We ran DFT-HSE06 on Zr2VIn3 in R-3m and found that its cell volume per atom is 21.1 Å³ per atom.